Relaxed structures from a DFT study of Ru substituting for Co at the Σ9 (221)[1-10] symmetric tilt grain boundary in fluorite CoSi2

They can include metastable forms and reference structures, such as a clean host or a free molecule. Learned potentials proposed many of the starting structures, and made any amorphous part.

A periodic cell (Co83RuSi168), relaxed in r2SCAN with the first 42 atoms held:
252
Lattice="11.276 0 0 0 11.276 0 0 0 24.9794" pbc="T T T"
Si 0.94 6.16 0.242
Si 4.698 6.16 0.242
Si 8.457 6.16 0.242
Co 2.819 4.987 0.597
Co 6.578 4.987 0.597
Co 10.336 4.987 0.597
Si 0.94 3.656 0.816
Si 4.698 3.656 0.816
Si 8.457 3.656 0.816
Si 2.819 9.243 1.074
Si 6.578 9.243 1.074
Si 10.336 9.243 1.074
Co 0.94 8.095 1.354
Co 4.698 8.095 1.354
Co 8.457 8.095 1.354
Si 2.819 6.859 1.876
Si 6.578 6.859 1.876
Si 10.336 6.859 1.876
Si 0.94 1.265 1.994
Si 4.698 1.265 1.994
Si 8.457 1.265 1.994
Si 0.94 6.903 22.986
Si 4.698 6.903 22.986
Si 8.457 6.903 22.986
Si 2.819 1.221 23.104
Si 6.578 1.221 23.104
Si 10.336 1.221 23.104
Co 0.94 2.457 23.626
Co 4.698 2.457 23.626
Co 8.457 2.457 23.626
Si 2.819 3.605 23.905
Si 6.578 3.605 23.905
Si 10.336 3.605 23.905
Si 0.94 9.294 24.164
Si 4.698 9.294 24.164
Si 8.457 9.294 24.164
Co 2.819 10.625 24.382
Co 6.578 10.625 24.382
Co 10.336 10.625 24.382
Si 0.94 0.522 24.738
Si 4.698 0.522 24.738
Si 8.457 0.522 24.738
Co 2.819 0.001 2.103
Co 6.579 0.002 2.102
Co 10.338 0.002 2.103
Si 2.819 4.381 2.748
Si 6.578 4.381 2.747
Si 10.337 4.381 2.747
Si 0.94 9.981 2.715
Si 4.699 9.982 2.714
Si 8.458 9.982 2.714
Co 0.94 3.134 3.11
Co 4.699 3.134 3.108
Co 8.457 3.134 3.108
Si 2.82 1.869 3.572
Si 6.579 1.869 3.572
Si 10.338 1.869 3.572
Si 0.941 7.495 3.615
Si 4.699 7.496 3.613
Si 8.459 7.495 3.613
Co 2.821 6.263 4.073
Co 6.579 6.264 4.07
Co 10.337 6.263 4.073
Si 2.822 10.657 4.409
Si 6.581 10.656 4.407
Si 10.339 10.657 4.409
Si 0.941 5 4.501
Si 4.7 5 4.496
Si 8.458 5 4.496
Co 0.943 9.407 4.882
Co 4.702 9.408 4.88
Co 8.461 9.408 4.88
Si 0.945 2.518 5.355
Si 4.704 2.518 5.352
Si 8.461 2.518 5.352
Si 2.822 8.148 5.385
Si 6.582 8.149 5.382
Si 10.341 8.147 5.385
Co 2.826 1.253 5.759
Co 6.583 1.251 5.758
Co 10.341 1.253 5.758
Si 0.945 0 6.213
Si 4.705 11.274 6.217
Si 8.462 11.274 6.216
Si 2.821 5.628 6.27
Si 6.583 5.627 6.261
Si 10.346 5.627 6.27
Co 0.946 4.37 6.724
Co 4.705 4.374 6.717
Co 8.463 4.374 6.717
Si 2.828 3.105 7.128
Si 6.584 3.104 7.121
Si 10.341 3.106 7.128
Si 0.948 8.754 7.1
Si 4.706 8.753 7.094
Si 8.465 8.752 7.094
Co 2.825 7.497 7.602
Co 6.586 7.495 7.595
Co 10.347 7.495 7.602
Si 2.836 0.617 7.977
Si 6.589 0.624 7.981
Si 10.342 0.618 7.977
Si 0.949 6.241 8.092
Si 4.708 6.244 8.07
Si 8.464 6.244 8.071
Co 0.951 10.643 8.406
Co 4.714 10.633 8.41
Co 8.464 10.633 8.409
Si 0.951 3.717 8.898
Si 4.724 3.753 8.896
Si 8.453 3.753 8.896
Si 2.83 9.413 8.867
Si 6.589 9.404 8.871
Si 10.349 9.412 8.867
Co 2.846 2.472 9.366
Co 6.589 2.487 9.373
Co 10.333 2.473 9.366
Si 0.951 1.248 9.734
Si 4.72 1.232 9.74
Si 8.46 1.232 9.739
Si 2.867 6.95 9.769
Si 6.589 6.934 9.762
Si 10.312 6.948 9.768
Co 4.731 5.63 10.374
Co 8.445 5.63 10.375
Si 2.916 4.305 10.506
Si 10.262 4.307 10.505
Si 6.588 4.351 10.494
Ru 0.952 5.591 10.565
Si 0.954 10.072 10.605
Si 4.723 10.054 10.611
Si 8.46 10.054 10.61
Co 2.843 8.839 11.13
Co 6.592 8.81 11.137
Co 10.341 8.839 11.129
Si 4.711 7.666 11.412
Si 8.473 7.666 11.412
Si 0.955 7.773 11.506
Si 2.843 1.969 11.682
Si 6.591 1.976 11.677
Si 10.34 1.969 11.681
Co 4.717 0.641 11.899
Co 8.465 0.641 11.898
Co 0.953 0.661 11.891
Si 6.592 10.743 12.253
Si 2.83 10.76 12.255
Si 10.353 10.759 12.255
Si 2.784 5.138 12.711
Si 6.598 5.121 12.719
Si 10.412 5.138 12.711
Co 4.705 6.283 13.079
Co 8.488 6.283 13.08
Co 0.959 6.359 13.161
Si 2.861 7.648 13.324
Si 6.595 7.609 13.308
Si 10.33 7.648 13.325
Si 4.713 2.037 13.562
Si 8.478 2.037 13.562
Si 0.957 2.051 13.559
Co 2.836 3.197 13.839
Co 6.595 3.187 13.836
Co 10.354 3.198 13.839
Si 0.956 4.436 14.378
Si 4.715 4.422 14.363
Si 8.473 4.422 14.363
Si 2.839 10.025 14.495
Si 6.593 10.018 14.489
Si 10.347 10.025 14.495
Co 0.955 0.009 14.586
Co 4.715 0.008 14.605
Co 8.469 0.009 14.605
Si 2.833 1.307 15.204
Si 6.592 1.304 15.208
Si 10.351 1.307 15.205
Si 4.714 6.897 15.231
Si 8.473 6.898 15.232
Si 0.955 6.911 15.298
Co 6.592 8.143 15.598
Co 2.843 8.156 15.619
Co 10.341 8.157 15.62
Si 2.833 3.784 16.106
Si 6.592 3.784 16.096
Si 10.351 3.784 16.106
Si 0.953 9.418 16.068
Si 4.719 9.415 16.072
Si 8.463 9.415 16.072
Co 0.953 5.011 16.583
Co 4.711 5.015 16.562
Co 8.471 5.015 16.562
Si 0.952 0.622 16.899
Si 4.712 0.622 16.906
Si 8.468 0.622 16.906
Si 2.836 6.279 16.998
Si 6.59 6.278 16.99
Si 10.344 6.279 16.998
Co 2.829 1.869 17.375
Co 6.588 1.875 17.377
Co 10.347 1.869 17.375
Si 6.588 8.754 17.847
Si 0.95 3.124 17.886
Si 4.707 3.13 17.879
Si 8.468 3.13 17.879
Si 2.831 8.76 17.86
Si 10.344 8.76 17.861
Co 0.948 10.027 18.256
Co 4.71 10.024 18.259
Co 8.463 10.024 18.259
Si 2.828 0.002 18.713
Si 6.585 0.005 18.713
Si 10.342 0.002 18.713
Si 0.948 5.647 18.772
Si 4.707 5.646 18.759
Si 8.465 5.646 18.759
Co 2.827 6.901 19.221
Co 6.585 6.899 19.216
Co 10.343 6.901 19.221
Si 2.826 2.517 19.592
Si 6.584 2.518 19.593
Si 10.342 2.517 19.592
Si 0.946 8.17 19.625
Si 4.706 8.168 19.625
Si 8.461 8.168 19.625
Co 0.945 3.774 20.101
Co 4.704 3.777 20.096
Co 8.462 3.777 20.096
Si 0.943 10.643 20.48
Si 4.703 10.644 20.481
Si 8.46 10.644 20.481
Si 2.823 5.026 20.57
Si 6.582 5.027 20.569
Si 10.34 5.026 20.57
Co 2.822 0.63 20.908
Co 6.58 0.632 20.908
Co 10.339 0.63 20.908
Si 0.942 1.86 21.367
Si 4.7 1.863 21.365
Si 8.459 1.863 21.364
Si 2.822 7.511 21.408
Si 6.58 7.51 21.405
Si 10.338 7.511 21.408
Co 0.941 8.774 21.87
Co 4.7 8.774 21.871
Co 8.458 8.775 21.871
Si 2.82 10.023 22.233
Si 6.578 10.023 22.232
Si 10.337 10.023 22.233
Si 0.941 4.346 22.266
Si 4.7 4.346 22.264
Si 8.459 4.346 22.264
Co 2.82 5.641 22.877
Co 6.579 5.641 22.876
Co 10.337 5.641 22.876

A periodic cell (Co83RuSi168), relaxed in r2SCAN with the first 42 atoms held:
252
Lattice="11.276 0 0 0 11.276 0 0 0 24.9794" pbc="T T T"
Si 0.94 6.16 0.242
Si 4.698 6.16 0.242
Si 8.457 6.16 0.242
Co 2.819 4.987 0.597
Co 6.578 4.987 0.597
Co 10.336 4.987 0.597
Si 0.94 3.656 0.816
Si 4.698 3.656 0.816
Si 8.457 3.656 0.816
Si 2.819 9.243 1.074
Si 6.578 9.243 1.074
Si 10.336 9.243 1.074
Co 0.94 8.095 1.354
Co 4.698 8.095 1.354
Co 8.457 8.095 1.354
Si 2.819 6.859 1.876
Si 6.578 6.859 1.876
Si 10.336 6.859 1.876
Si 0.94 1.265 1.994
Si 4.698 1.265 1.994
Si 8.457 1.265 1.994
Si 0.94 6.903 22.986
Si 4.698 6.903 22.986
Si 8.457 6.903 22.986
Si 2.819 1.221 23.104
Si 6.578 1.221 23.104
Si 10.336 1.221 23.104
Co 0.94 2.457 23.626
Co 4.698 2.457 23.626
Co 8.457 2.457 23.626
Si 2.819 3.605 23.905
Si 6.578 3.605 23.905
Si 10.336 3.605 23.905
Si 0.94 9.294 24.164
Si 4.698 9.294 24.164
Si 8.457 9.294 24.164
Co 2.819 10.625 24.382
Co 6.578 10.625 24.382
Co 10.336 10.625 24.382
Si 0.94 0.522 24.738
Si 4.698 0.522 24.738
Si 8.457 0.522 24.738
Co 2.819 0.007 2.094
Co 6.579 0.005 2.102
Co 10.338 0.008 2.092
Si 2.82 4.386 2.747
Si 6.578 4.383 2.746
Si 10.336 4.385 2.747
Si 0.941 9.985 2.696
Si 4.7 9.985 2.704
Si 8.458 9.985 2.704
Co 0.941 3.138 3.105
Co 4.699 3.14 3.103
Co 8.457 3.139 3.103
Si 2.822 1.88 3.56
Si 6.579 1.878 3.573
Si 10.336 1.88 3.56
Si 0.941 7.489 3.608
Si 4.702 7.495 3.61
Si 8.456 7.494 3.609
Co 2.825 6.261 4.077
Co 6.579 6.258 4.073
Co 10.333 6.261 4.077
Si 2.824 10.667 4.394
Si 6.581 10.67 4.404
Si 10.338 10.667 4.393
Si 0.942 5.004 4.501
Si 4.701 4.994 4.515
Si 8.459 4.994 4.515
Co 0.944 9.412 4.851
Co 4.702 9.417 4.867
Co 8.463 9.416 4.866
Si 4.707 2.533 5.347
Si 8.457 2.532 5.346
Si 0.945 2.537 5.352
Si 2.825 8.153 5.37
Si 6.582 8.157 5.357
Si 10.341 8.153 5.37
Co 2.831 1.275 5.744
Co 10.335 1.275 5.744
Co 6.583 1.274 5.763
Si 0.946 0.027 6.143
Si 4.704 0.012 6.188
Si 8.463 0.012 6.188
Si 2.832 5.632 6.276
Si 6.583 5.612 6.265
Si 10.334 5.632 6.276
Co 0.945 4.385 6.727
Co 4.71 4.354 6.751
Co 8.457 4.354 6.75
Si 0.946 8.751 7.043
Si 4.712 8.757 7.068
Si 8.456 8.757 7.067
Si 2.814 3.11 7.152
Si 6.584 3.101 7.181
Si 10.354 3.11 7.152
Co 2.823 7.523 7.596
Co 6.585 7.493 7.567
Co 10.347 7.523 7.596
Si 2.807 0.64 7.954
Si 6.586 0.644 7.956
Si 10.366 0.64 7.954
Si 4.695 6.263 8.046
Si 8.477 6.263 8.045
Si 0.948 6.266 8.065
Co 0.949 10.648 8.303
Co 4.712 10.652 8.379
Co 8.462 10.652 8.378
Si 2.858 9.428 8.829
Si 6.588 9.402 8.813
Si 10.318 9.428 8.83
Si 0.948 3.789 8.924
Si 4.687 3.754 8.94
Si 8.485 3.754 8.939
Co 2.768 2.464 9.429
Co 10.405 2.464 9.429
Co 6.587 2.45 9.502
Si 4.65 1.26 9.625
Si 8.525 1.259 9.624
Si 6.587 6.923 9.732
Si 2.807 6.996 9.785
Si 10.368 6.995 9.784
Si 0.95 1.15 9.856
Co 4.658 5.687 10.306
Co 8.515 5.687 10.304
Si 0.951 9.934 10.323
Co 0.949 5.687 10.366
Si 2.808 4.39 10.482
Si 10.366 4.391 10.482
Si 6.587 4.486 10.469
Si 4.765 10.064 10.561
Si 8.414 10.064 10.561
Co 6.59 8.766 11.076
Co 2.788 8.976 11.218
Co 10.39 8.974 11.217
Si 4.659 7.693 11.409
Si 8.519 7.692 11.409
Si 0.951 7.678 11.459
Si 2.842 1.882 11.695
Si 10.341 1.88 11.696
Co 5.051 0.811 11.752
Co 8.13 0.81 11.752
Si 6.591 2.492 11.889
Ru 0.952 0.057 12.112
Si 6.59 10.59 12.311
Si 3.356 10.815 12.389
Si 9.824 10.814 12.39
Si 2.827 5.086 12.722
Si 10.361 5.086 12.722
Si 6.593 5.058 12.769
Co 0.956 6.258 13.092
Co 4.706 6.273 13.065
Co 8.48 6.271 13.065
Si 2.825 7.61 13.316
Si 6.592 7.581 13.288
Si 10.358 7.609 13.315
Si 0.955 1.909 13.602
Si 4.739 2.043 13.569
Si 8.445 2.043 13.568
Co 2.816 3.115 13.799
Co 10.367 3.115 13.799
Co 6.592 3.224 14.044
Si 0.953 4.37 14.351
Si 4.67 4.416 14.383
Si 8.513 4.416 14.384
Si 2.741 10.05 14.514
Si 6.592 9.968 14.512
Si 10.444 10.049 14.513
Co 4.707 11.23 14.456
Co 8.476 11.229 14.458
Co 0.954 0.025 14.896
Si 6.591 1.245 15.211
Si 2.856 1.281 15.232
Si 10.325 1.28 15.233
Si 0.954 6.872 15.234
Si 4.701 6.883 15.226
Si 8.483 6.883 15.226
Co 2.821 8.146 15.59
Co 6.591 8.11 15.603
Co 10.361 8.146 15.59
Si 4.694 9.389 16.047
Si 8.486 9.389 16.047
Si 2.828 3.76 16.093
Si 10.354 3.76 16.092
Si 6.591 3.799 16.215
Si 0.951 9.37 16.169
Co 0.952 4.993 16.554
Co 4.691 5.015 16.578
Co 8.489 5.015 16.579
Si 4.712 0.598 16.892
Si 8.466 0.598 16.893
Si 0.951 0.635 17.047
Si 2.815 6.274 16.991
Si 6.588 6.268 17
Si 10.362 6.274 16.991
Co 6.588 1.826 17.385
Co 2.863 1.872 17.401
Co 10.313 1.872 17.401
Si 6.588 8.733 17.843
Si 0.949 3.117 17.877
Si 4.721 3.126 17.896
Si 8.453 3.125 17.897
Si 2.825 8.742 17.857
Si 10.35 8.742 17.856
Co 4.71 10.008 18.233
Co 8.463 10.008 18.233
Co 0.948 10.002 18.332
Si 6.586 11.249 18.73
Si 2.837 11.263 18.726
Si 10.334 11.264 18.726
Si 0.948 5.633 18.756
Si 4.704 5.645 18.77
Si 8.469 5.645 18.77
Co 2.823 6.891 19.219
Co 6.585 6.891 19.223
Co 10.347 6.891 19.219
Si 2.832 2.518 19.611
Si 6.584 2.505 19.6
Si 10.335 2.519 19.611
Si 4.705 8.16 19.623
Si 8.463 8.16 19.623
Si 0.946 8.143 19.653
Co 0.945 3.766 20.094
Co 4.712 3.776 20.104
Co 8.453 3.776 20.104
Si 0.942 10.643 20.523
Si 4.703 10.633 20.471
Si 8.46 10.633 20.471
Si 2.824 5.019 20.57
Si 6.581 5.028 20.581
Si 10.339 5.019 20.57
Co 2.827 0.627 20.914
Co 6.58 0.62 20.912
Co 10.332 0.628 20.914
Si 0.941 1.856 21.369
Si 4.705 1.858 21.37
Si 8.453 1.859 21.37
Si 2.821 7.506 21.408
Si 6.58 7.509 21.407
Si 10.339 7.506 21.407
Co 0.942 8.771 21.884
Co 4.699 8.772 21.867
Co 8.46 8.772 21.867
Si 2.823 10.018 22.237
Si 6.579 10.016 22.235
Si 10.335 10.018 22.236
Si 0.942 4.343 22.263
Si 4.701 4.346 22.269
Si 8.457 4.347 22.269
Co 2.818 5.638 22.874
Co 6.579 5.643 22.881
Co 10.339 5.638 22.874

A periodic cell (Co83RuSi168), relaxed in r2SCAN with the first 42 atoms held:
252
Lattice="11.276 0 0 0 11.276 0 0 0 24.9794" pbc="T T T"
Si 0.94 6.16 0.242
Si 4.698 6.16 0.242
Si 8.457 6.16 0.242
Co 2.819 4.987 0.597
Co 6.578 4.987 0.597
Co 10.336 4.987 0.597
Si 0.94 3.656 0.816
Si 4.698 3.656 0.816
Si 8.457 3.656 0.816
Si 2.819 9.243 1.074
Si 6.578 9.243 1.074
Si 10.336 9.243 1.074
Co 0.94 8.095 1.354
Co 4.698 8.095 1.354
Co 8.457 8.095 1.354
Si 2.819 6.859 1.876
Si 6.578 6.859 1.876
Si 10.336 6.859 1.876
Si 0.94 1.265 1.994
Si 4.698 1.265 1.994
Si 8.457 1.265 1.994
Si 0.94 6.903 22.986
Si 4.698 6.903 22.986
Si 8.457 6.903 22.986
Si 2.819 1.221 23.104
Si 6.578 1.221 23.104
Si 10.336 1.221 23.104
Co 0.94 2.457 23.626
Co 4.698 2.457 23.626
Co 8.457 2.457 23.626
Si 2.819 3.605 23.905
Si 6.578 3.605 23.905
Si 10.336 3.605 23.905
Si 0.94 9.294 24.164
Si 4.698 9.294 24.164
Si 8.457 9.294 24.164
Co 2.819 10.625 24.382
Co 6.578 10.625 24.382
Co 10.336 10.625 24.382
Si 0.94 0.522 24.738
Si 4.698 0.522 24.738
Si 8.457 0.522 24.738
Co 2.821 0.004 2.105
Co 6.579 0.005 2.094
Co 10.337 0.004 2.095
Si 2.819 4.381 2.748
Si 6.577 4.384 2.748
Si 10.338 4.384 2.748
Si 0.941 9.984 2.707
Si 4.7 9.984 2.707
Si 8.458 9.984 2.708
Co 0.939 3.136 3.107
Co 4.701 3.136 3.107
Co 8.458 3.138 3.104
Si 2.821 1.874 3.578
Si 6.58 1.873 3.564
Si 10.338 1.873 3.565
Si 0.943 7.494 3.61
Si 4.697 7.494 3.609
Si 8.459 7.494 3.614
Co 2.821 6.262 4.071
Co 6.574 6.263 4.074
Co 10.343 6.262 4.075
Si 2.822 10.662 4.406
Si 6.582 10.662 4.397
Si 10.339 10.662 4.398
Si 0.945 4.995 4.512
Si 4.697 4.995 4.512
Si 8.459 5.005 4.491
Co 0.942 9.41 4.869
Co 4.705 9.41 4.868
Co 8.461 9.414 4.873
Si 4.7 2.523 5.35
Si 8.462 2.529 5.347
Si 0.948 2.523 5.351
Si 2.824 8.153 5.371
Si 6.585 8.153 5.377
Si 10.338 8.153 5.377
Co 6.584 1.261 5.749
Co 10.341 1.261 5.75
Co 2.825 1.26 5.769
Si 8.463 0 6.204
Si 0.939 11.273 6.2
Si 4.712 11.273 6.2
Si 2.825 5.633 6.264
Si 6.568 5.63 6.271
Si 10.358 5.63 6.272
Co 0.97 4.356 6.746
Co 4.681 4.357 6.745
Co 8.463 4.391 6.709
Si 6.59 3.12 7.114
Si 10.337 3.119 7.114
Si 0.943 8.746 7.075
Si 4.709 8.746 7.075
Si 8.465 8.772 7.089
Si 2.826 3.083 7.186
Co 2.826 7.505 7.584
Co 6.594 7.513 7.594
Co 10.336 7.512 7.594
Si 2.828 0.559 7.933
Si 6.626 0.629 7.949
Si 10.307 0.63 7.949
Si 4.712 6.265 8.05
Si 0.944 6.265 8.05
Si 8.465 6.267 8.065
Co 0.929 10.614 8.385
Co 4.728 10.614 8.386
Co 8.467 10.642 8.422
Si 0.945 3.773 8.934
Si 4.712 3.773 8.933
Si 8.467 3.817 8.903
Si 2.829 9.404 8.862
Si 6.599 9.406 8.886
Si 10.336 9.405 8.886
Co 6.629 2.524 9.355
Co 10.306 2.525 9.356
Si 0.766 1.185 9.626
Si 4.894 1.185 9.625
Ru 2.829 2.307 9.745
Si 8.468 1.251 9.763
Si 2.829 6.952 9.763
Si 6.601 6.977 9.777
Si 10.334 6.976 9.777
Co 0.926 5.686 10.307
Co 4.732 5.687 10.304
Co 8.467 5.688 10.375
Si 6.596 4.416 10.468
Si 10.338 4.416 10.47
Si 2.83 4.507 10.559
Si 0.961 10.082 10.615
Si 4.702 10.082 10.616
Si 8.469 10.079 10.628
Co 2.832 8.846 11.148
Co 6.58 8.874 11.175
Co 10.359 8.874 11.175
Si 0.952 7.681 11.423
Si 4.712 7.68 11.422
Si 8.47 7.703 11.443
Si 6.615 2.036 11.69
Si 10.322 2.036 11.691
Co 1.075 0.817 11.782
Co 4.586 0.817 11.781
Co 8.468 0.646 11.929
Si 2.831 2.3 12.06
Si 6.464 10.853 12.241
Si 10.474 10.853 12.241
Si 2.831 10.778 12.264
Si 6.606 5.081 12.727
Si 10.34 5.082 12.729
Si 2.833 5.059 12.84
Co 0.949 6.259 13.078
Co 4.718 6.257 13.076
Co 8.472 6.27 13.081
Si 2.833 7.583 13.299
Si 6.593 7.597 13.304
Si 10.347 7.598 13.304
Si 0.944 2.044 13.625
Si 4.721 2.044 13.624
Si 8.472 2.018 13.612
Co 6.596 3.172 13.882
Co 10.346 3.173 13.884
Co 2.833 3.207 14.075
Si 0.926 4.426 14.424
Si 4.739 4.425 14.424
Si 8.47 4.412 14.381
Si 6.609 9.997 14.44
Si 10.332 9.998 14.441
Si 2.833 9.964 14.454
Co 0.958 11.25 14.515
Co 4.706 11.25 14.515
Co 8.47 11.266 14.659
Si 2.831 1.245 15.249
Si 6.588 1.27 15.218
Si 10.351 1.27 15.218
Si 0.949 6.881 15.239
Si 4.716 6.881 15.238
Si 8.471 6.886 15.231
Co 2.832 8.123 15.597
Co 6.591 8.138 15.589
Co 10.348 8.139 15.589
Si 0.946 9.4 16.044
Si 4.716 9.4 16.044
Si 6.594 3.777 16.135
Si 10.345 3.778 16.136
Si 8.468 9.397 16.075
Si 2.831 3.809 16.245
Co 0.935 5.027 16.612
Co 4.725 5.026 16.612
Co 8.468 5.015 16.576
Si 0.947 0.598 16.895
Si 4.712 0.598 16.895
Si 8.467 0.607 16.926
Si 2.829 6.283 17.01
Si 6.6 6.286 17.002
Si 10.335 6.286 17.002
Co 2.828 1.829 17.407
Co 6.578 1.852 17.381
Co 10.354 1.852 17.382
Si 2.828 8.741 17.841
Si 6.589 8.747 17.84
Si 10.342 8.748 17.841
Si 0.947 3.114 17.899
Si 4.707 3.114 17.899
Si 8.465 3.115 17.881
Co 0.948 10.01 18.238
Co 4.705 10.009 18.238
Co 8.464 10.01 18.264
Si 2.826 11.246 18.73
Si 6.583 11.261 18.718
Si 10.344 11.261 18.718
Si 8.464 5.645 18.77
Si 0.944 5.654 18.793
Si 4.709 5.654 18.793
Co 2.825 6.9 19.232
Co 6.588 6.903 19.226
Co 10.338 6.903 19.226
Si 2.824 2.512 19.613
Si 6.583 2.511 19.597
Si 10.342 2.511 19.598
Si 0.943 8.166 19.625
Si 4.705 8.166 19.625
Si 8.462 8.164 19.633
Co 0.944 3.773 20.106
Co 4.703 3.773 20.106
Co 8.462 3.769 20.095
Si 0.942 10.635 20.473
Si 4.703 10.635 20.473
Si 8.46 10.64 20.484
Si 2.822 5.024 20.579
Si 6.583 5.024 20.573
Si 10.338 5.024 20.573
Co 2.822 0.62 20.912
Co 6.579 0.625 20.908
Co 10.34 0.625 20.908
Si 0.942 1.855 21.369
Si 4.699 1.856 21.369
Si 8.459 1.856 21.366
Si 2.822 7.512 21.414
Si 6.581 7.511 21.412
Si 10.338 7.511 21.412
Co 0.94 8.775 21.87
Co 4.701 8.774 21.871
Co 8.459 8.775 21.875
Si 2.82 10.017 22.235
Si 6.578 10.02 22.235
Si 10.337 10.02 22.235
Si 0.94 4.346 22.27
Si 4.701 4.346 22.27
Si 8.459 4.343 22.264
Co 2.82 5.641 22.878
Co 6.58 5.641 22.876
Co 10.336 5.641 22.876
